Computed values

DFT (PBEsol) gives Al<sub>5</sub>Cu<sub>3</sub>NiPt (space group #99) (remark: doubtful) a shear modulus (Hill average) of 51.67 GPa, a Young's modulus (Hill average) of 139.1 GPa, an elastic constant C33 of 180.7 GPa, a Poisson's ratio (Hill average) of 0.346, a longitudinal speed of sound in a polycrystal of 5.429 km/s and a transverse speed of sound in a polycrystal of 2.634 km/s. r2SCAN meta-GGA gives Ga<sub>2</sub>Pd<sub>9</sub>Ta (space group #139) (ordered I4/mmm structure with 67% unlike-atom pairs) a density of 11.91 g/cm³, a mean distance to the nearest neighbour of 2.724 Å, a lattice constant a of 5.520 Å and a lattice constant c of 23.39 Å. rev-vdW-DF2 predicts that NbPtSe2Te2 (space group P-3m1) has a density of states within about 0.2 eV of the Fermi level of 0.477 states/eV per atom. r2SCAN meta-GGA gives TlC<sub>4</sub>O<sub>2</sub>F<sub>2</sub> (space group #2) a longest distance from Tl to its first shell of neighbours of 3.303 Å.